We ran r2SCAN+rVV10 with HSE06 band edges on R-3m Bi2Se3(0001) on P2/c ScTaO4(010) and found that its valence offset (film less substrate) is 2.13 eV and its conduction offset (film less substrate) is -3.44 eV.
We ran r2SCAN+rVV10 with HSE06 band edges on cubic RbH(100) with a cubic PbSe(100) overlayer, fit 2 and found that its valence offset (film less substrate) is 1.45 eV and its conduction offset (film less substrate) is -2.14 eV.
We ran r2SCAN+rVV10 with HSE06 band edges on Pm-3m KHgF3(100) on R-3m CuInO2(01-12) and found that its valence offset (film less substrate) is -1.04 eV and its conduction offset (film less substrate) is -0.556 eV.
When I-42d MgGeP2(001) on Pnma Sb2S3(100) is calculated with r2SCAN+rVV10 with HSE06 band edges, the valence offset (film less substrate) is 0.450 eV and the conduction offset (film less substrate) is 0.751 eV.